First-principles data

| formula | space group | case | functional | computed bandgap energy [eV] |
|---|---|---|---|---|
| ordered Ge1.5Si1.5N4 | C2 | - | HSE06 hybrid DFT | 4.69 |
| PbS2Se2Zn3 | Pmm2 | - | r²SCAN+rVV10 | 1.20 |
| Ti2I5Br | Amm2 | +1% biaxial strain in the (001) plane | PBEsol+DMFT | 0.00 |
| Al5Sb3Te3 | Pmm2 | under biaxial strain of +1.5% in the (001) plane, other dimensions fixed | DD-RSH-CAM | 1.40 |